DFT results

With binary-encounter-Bethe (BEB) theory on Hartree-Fock orbitals with an ωB97M-V threshold, we obtain for gaseous Ru(C2Me2)(CO)3 (name: (2-butyne)tricarbonylruthenium) (remark: not checked against measurements; Hartree-Fock's electronic state may differ from DFT's) a total electron-impact ionization cross section at 10 eV of 0.506 Å², a total electron-impact ionization cross section at 12 eV of 1.43 Å², a total electron-impact ionization cross section at 15 eV of 3.11 Å², a total electron-impact ionization cross section at 20 eV of 6.86 Å², a total electron-impact ionization cross section at 30 eV of 13.7 Å² and a total electron-impact ionization cross section at 50 eV of 20.0 Å².

With binary-encounter-Bethe (BEB) theory on Hartree-Fock orbitals with an ωB97M-V threshold, we obtain for gaseous ScOF (name: fluorooxoscandium) (remark: not checked against measurements; Hartree-Fock's electronic state may differ from DFT's) a total electron-impact ionization cross section at 10 eV of 0.00367 Å², a total electron-impact ionization cross section at 12 eV of 0.432 Å², a total electron-impact ionization cross section at 15 eV of 1.17 Å², a total electron-impact ionization cross section at 20 eV of 2.49 Å², a total electron-impact ionization cross section at 30 eV of 4.26 Å² and a total electron-impact ionization cross section at 50 eV of 5.85 Å².

With binary-encounter-Bethe (BEB) theory on Hartree-Fock orbitals with an ωB97M-V threshold, we obtain for gaseous Ga(NHMe) (name: (methylamido)gallium) (remark: not checked against measurements) a total electron-impact ionization cross section at 10 eV of 0.406 Å², a total electron-impact ionization cross section at 12 eV of 1.11 Å², a total electron-impact ionization cross section at 15 eV of 2.10 Å², a total electron-impact ionization cross section at 20 eV of 3.93 Å², a total electron-impact ionization cross section at 30 eV of 6.36 Å² and a total electron-impact ionization cross section at 50 eV of 8.29 Å².

With binary-encounter-Bethe (BEB) theory on Hartree-Fock orbitals with an ωB97M-V threshold, we obtain for gaseous RuMeF2 (name: difluoro(methyl)ruthenium) (remark: not checked against measurements; Hartree-Fock's electronic state may differ from DFT's) a total electron-impact ionization cross section at 10 eV of 0.00542 Å², a total electron-impact ionization cross section at 12 eV of 0.104 Å², a total electron-impact ionization cross section at 15 eV of 0.446 Å², a total electron-impact ionization cross section at 20 eV of 1.96 Å², a total electron-impact ionization cross section at 30 eV of 4.82 Å² and a total electron-impact ionization cross section at 50 eV of 7.60 Å².

Calculations on gaseous Ga(SH)3 (name: tris(sulfanyl)gallium) with binary-encounter-Bethe (BEB) theory on Hartree-Fock orbitals with an ωB97M-V threshold (remark: not checked against measurements) yield a total electron-impact ionization cross section at 10 eV of 0.0175 Å², a total electron-impact ionization cross section at 12 eV of 0.875 Å², a total electron-impact ionization cross section at 15 eV of 2.99 Å², a total electron-impact ionization cross section at 20 eV of 6.60 Å², a total electron-impact ionization cross section at 30 eV of 10.9 Å² and a total electron-impact ionization cross section at 50 eV of 14.0 Å².

Calculations on gaseous CHFClI (name: chlorofluoroiodomethane) with binary-encounter-Bethe (BEB) theory on Hartree-Fock orbitals with an ωB97M-V threshold (remark: not checked against measurements) yield a total electron-impact ionization cross section at 10 eV of 0.0139 Å², a total electron-impact ionization cross section at 12 eV of 0.644 Å², a total electron-impact ionization cross section at 15 eV of 2.07 Å², a total electron-impact ionization cross section at 20 eV of 4.41 Å², a total electron-impact ionization cross section at 30 eV of 7.63 Å² and a total electron-impact ionization cross section at 50 eV of 10.2 Å².

Calculations on gaseous RuBr (name: ruthenium monobromide) with binary-encounter-Bethe (BEB) theory on Hartree-Fock orbitals with an ωB97M-V threshold (remark: not checked against measurements; its ionization threshold is unsure; Hartree-Fock's electronic state may differ from DFT's) yield a total electron-impact ionization cross section at 10 eV of 0.484 Å², a total electron-impact ionization cross section at 12 eV of 1.54 Å², a total electron-impact ionization cross section at 15 eV of 3.40 Å², a total electron-impact ionization cross section at 20 eV of 5.89 Å², a total electron-impact ionization cross section at 30 eV of 8.65 Å² and a total electron-impact ionization cross section at 50 eV of 10.4 Å².

Calculations on gaseous Ga(CF3)2 (name: bis(trifluoromethyl)gallium) with binary-encounter-Bethe (BEB) theory on Hartree-Fock orbitals with an ωB97M-V threshold (remark: not checked against measurements) yield a total electron-impact ionization cross section at 10 eV of 0.0674 Å², a total electron-impact ionization cross section at 12 eV of 0.229 Å², a total electron-impact ionization cross section at 15 eV of 0.566 Å², a total electron-impact ionization cross section at 20 eV of 1.45 Å², a total electron-impact ionization cross section at 30 eV of 4.45 Å² and a total electron-impact ionization cross section at 50 eV of 8.21 Å².

Calculations on gaseous SnOI (name: iodooxotin) with binary-encounter-Bethe (BEB) theory on Hartree-Fock orbitals with an ωB97M-V threshold (remark: not checked against measurements) yield a total electron-impact ionization cross section at 10 eV of 0.105 Å², a total electron-impact ionization cross section at 12 eV of 1.15 Å², a total electron-impact ionization cross section at 15 eV of 2.99 Å², a total electron-impact ionization cross section at 20 eV of 5.54 Å², a total electron-impact ionization cross section at 30 eV of 8.44 Å² and a total electron-impact ionization cross section at 50 eV of 10.2 Å².

With binary-encounter-Bethe (BEB) theory on Hartree-Fock orbitals with an ωB97M-V threshold, we obtain for gaseous SnBrI (name: bromoiodotin) (remark: not checked against measurements) a total electron-impact ionization cross section at 10 eV of 0.201 Å², a total electron-impact ionization cross section at 12 eV of 1.47 Å², a total electron-impact ionization cross section at 15 eV of 4.25 Å², a total electron-impact ionization cross section at 20 eV of 7.86 Å², a total electron-impact ionization cross section at 30 eV of 11.7 Å² and a total electron-impact ionization cross section at 50 eV of 13.6 Å².

Calculations on gaseous RuH(PF3)3 (name: hydridotris(trifluorophosphine)ruthenium) with binary-encounter-Bethe (BEB) theory on Hartree-Fock orbitals with an ωB97M-V threshold (remark: not checked against measurements; Hartree-Fock's electronic state may differ from DFT's) yield a total electron-impact ionization cross section at 10 eV of 0.146 Å², a total electron-impact ionization cross section at 12 eV of 0.354 Å², a total electron-impact ionization cross section at 15 eV of 1.30 Å², a total electron-impact ionization cross section at 20 eV of 3.34 Å², a total electron-impact ionization cross section at 30 eV of 9.04 Å² and a total electron-impact ionization cross section at 50 eV of 15.5 Å².

Calculations on gaseous Y(SiH3)3 (name: tris(silyl)yttrium) with binary-encounter-Bethe (BEB) theory on Hartree-Fock orbitals with an ωB97M-V threshold (remark: not checked against measurements; Hartree-Fock's electronic state may differ from DFT's) yield a total electron-impact ionization cross section at 10 eV of 0.850 Å², a total electron-impact ionization cross section at 12 eV of 2.34 Å², a total electron-impact ionization cross section at 15 eV of 5.76 Å², a total electron-impact ionization cross section at 20 eV of 10.7 Å², a total electron-impact ionization cross section at 30 eV of 16.5 Å² and a total electron-impact ionization cross section at 50 eV of 19.4 Å².

With binary-encounter-Bethe (BEB) theory on Hartree-Fock orbitals with an ωB97M-V threshold, we obtain for gaseous InClBr (name: bromochloroindium) (remark: not checked against measurements) a total electron-impact ionization cross section at 10 eV of 0.121 Å², a total electron-impact ionization cross section at 12 eV of 0.481 Å², a total electron-impact ionization cross section at 15 eV of 2.23 Å², a total electron-impact ionization cross section at 20 eV of 5.03 Å², a total electron-impact ionization cross section at 30 eV of 8.17 Å² and a total electron-impact ionization cross section at 50 eV of 10.6 Å².

With binary-encounter-Bethe (BEB) theory on Hartree-Fock orbitals with an ωB97M-V threshold, we obtain for gaseous Ga(OH)2 (name: dihydroxogallium) (remark: not checked against measurements) a total electron-impact ionization cross section at 10 eV of 0.101 Å², a total electron-impact ionization cross section at 12 eV of 0.273 Å², a total electron-impact ionization cross section at 15 eV of 0.722 Å², a total electron-impact ionization cross section at 20 eV of 1.93 Å², a total electron-impact ionization cross section at 30 eV of 3.79 Å² and a total electron-impact ionization cross section at 50 eV of 5.59 Å².

With binary-encounter-Bethe (BEB) theory on Hartree-Fock orbitals with an ωB97M-V threshold, we obtain for gaseous ZnEt(OEt) (name: ethoxo(ethyl)zinc) (remark: not checked against measurements) a total electron-impact ionization cross section at 10 eV of 0.121 Å², a total electron-impact ionization cross section at 12 eV of 0.571 Å², a total electron-impact ionization cross section at 15 eV of 1.76 Å², a total electron-impact ionization cross section at 20 eV of 4.85 Å², a total electron-impact ionization cross section at 30 eV of 9.61 Å² and a total electron-impact ionization cross section at 50 eV of 13.9 Å².

Calculations on gaseous CF2I2 (name: difluorodiiodomethane) with binary-encounter-Bethe (BEB) theory on Hartree-Fock orbitals with an ωB97M-V threshold (remark: not checked against measurements) yield a total electron-impact ionization cross section at 10 eV of 0.0623 Å², a total electron-impact ionization cross section at 12 eV of 0.910 Å², a total electron-impact ionization cross section at 15 eV of 2.96 Å², a total electron-impact ionization cross section at 20 eV of 5.73 Å², a total electron-impact ionization cross section at 30 eV of 9.39 Å² and a total electron-impact ionization cross section at 50 eV of 12.2 Å².

Calculations on gaseous CF2=CFCH=CH2 (name: 1,1,2-trifluoro-1,3-butadiene) with binary-encounter-Bethe (BEB) theory on Hartree-Fock orbitals with an ωB97M-V threshold (remark: not checked against measurements) yield a total electron-impact ionization cross section at 10 eV of 0.125 Å², a total electron-impact ionization cross section at 12 eV of 0.418 Å², a total electron-impact ionization cross section at 15 eV of 0.985 Å², a total electron-impact ionization cross section at 20 eV of 2.26 Å², a total electron-impact ionization cross section at 30 eV of 5.23 Å² and a total electron-impact ionization cross section at 50 eV of 8.50 Å².

Calculations on gaseous Ge(SiH3)2 (name: bis(silyl)germanium) with binary-encounter-Bethe (BEB) theory on Hartree-Fock orbitals with an ωB97M-V threshold (remark: not checked against measurements) yield a total electron-impact ionization cross section at 10 eV of 0.561 Å², a total electron-impact ionization cross section at 12 eV of 1.63 Å², a total electron-impact ionization cross section at 15 eV of 3.64 Å², a total electron-impact ionization cross section at 20 eV of 6.99 Å², a total electron-impact ionization cross section at 30 eV of 11.1 Å² and a total electron-impact ionization cross section at 50 eV of 13.2 Å².

Calculations on gaseous Me2CO (name: acetone) with binary-encounter-Bethe (BEB) theory on Hartree-Fock orbitals with an ωB97M-V threshold (remark: not checked against measurements) yield a total electron-impact ionization cross section at 10 eV of 0.0304 Å², a total electron-impact ionization cross section at 12 eV of 0.229 Å², a total electron-impact ionization cross section at 15 eV of 0.615 Å², a total electron-impact ionization cross section at 20 eV of 2.20 Å², a total electron-impact ionization cross section at 30 eV of 5.05 Å² and a total electron-impact ionization cross section at 50 eV of 7.72 Å².

With binary-encounter-Bethe (BEB) theory on Hartree-Fock orbitals with an ωB97M-V threshold, we obtain for gaseous ZrCpH3 (name: (cyclopentadienyl)trihydridozirconium) (remark: not checked against measurements; Hartree-Fock's electronic state may differ from DFT's) a total electron-impact ionization cross section at 10 eV of 0.0863 Å², a total electron-impact ionization cross section at 12 eV of 1.14 Å², a total electron-impact ionization cross section at 15 eV of 3.22 Å², a total electron-impact ionization cross section at 20 eV of 6.83 Å², a total electron-impact ionization cross section at 30 eV of 11.7 Å² and a total electron-impact ionization cross section at 50 eV of 15.5 Å².

Calculations on gaseous RuF(OH) (name: fluoro(hydroxo)ruthenium) with binary-encounter-Bethe (BEB) theory on Hartree-Fock orbitals with an ωB97M-V threshold (remark: not checked against measurements; Hartree-Fock's electronic state may differ from DFT's) yield a total electron-impact ionization cross section at 10 eV of 0.0105 Å², a total electron-impact ionization cross section at 12 eV of 0.111 Å², a total electron-impact ionization cross section at 15 eV of 0.559 Å², a total electron-impact ionization cross section at 20 eV of 1.91 Å², a total electron-impact ionization cross section at 30 eV of 4.16 Å² and a total electron-impact ionization cross section at 50 eV of 6.27 Å².

With binary-encounter-Bethe (BEB) theory on Hartree-Fock orbitals with an ωB97M-V threshold, we obtain for gaseous Rh(O2CH)3 (name: tris(formato)rhodium) (remark: not checked against measurements; its ionization threshold is unsure; Hartree-Fock's electronic state may differ from DFT's) a total electron-impact ionization cross section at 10 eV of 0.00485 Å², a total electron-impact ionization cross section at 12 eV of 0.161 Å², a total electron-impact ionization cross section at 15 eV of 0.779 Å², a total electron-impact ionization cross section at 20 eV of 3.28 Å², a total electron-impact ionization cross section at 30 eV of 8.54 Å² and a total electron-impact ionization cross section at 50 eV of 14.0 Å².

With binary-encounter-Bethe (BEB) theory on Hartree-Fock orbitals with an ωB97M-V threshold, we obtain for gaseous Fe(C2H4)(CO)4 (name: tetracarbonyl(ethylene)iron) (remark: not checked against measurements; its ionization threshold is unsure; Hartree-Fock's electronic state may differ from DFT's) a total electron-impact ionization cross section at 10 eV of 0.244 Å², a total electron-impact ionization cross section at 12 eV of 0.625 Å², a total electron-impact ionization cross section at 15 eV of 1.45 Å², a total electron-impact ionization cross section at 20 eV of 3.73 Å², a total electron-impact ionization cross section at 30 eV of 9.17 Å² and a total electron-impact ionization cross section at 50 eV of 14.8 Å².

Calculations on gaseous CuCl(NMe3) (name: chloro(trimethylamine)copper) with binary-encounter-Bethe (BEB) theory on Hartree-Fock orbitals with an ωB97M-V threshold (remark: not checked against measurements; its ionization threshold is unsure; Hartree-Fock's electronic state may differ from DFT's) yield a total electron-impact ionization cross section at 10 eV of 0.437 Å², a total electron-impact ionization cross section at 12 eV of 1.21 Å², a total electron-impact ionization cross section at 15 eV of 2.47 Å², a total electron-impact ionization cross section at 20 eV of 5.38 Å², a total electron-impact ionization cross section at 30 eV of 10.2 Å² and a total electron-impact ionization cross section at 50 eV of 14.8 Å².